1. Ni3YB2 in P6/mmm, No. 191, using the YRh3B2 cell parameters: SevenNet-0 (machine-learned potential) bulk modulus 96 GPa
2. Cd2Mg2TeSe3 in Cm, No. 8: WC (remark: doubtful) hole mass (harmonic mean over directions) 0.641 m_e